Compound  Space group  Theory  Calculated band gap with SOC [eV]
BaAu3Si  P4/nmm, no. 129  r2SCAN  0.00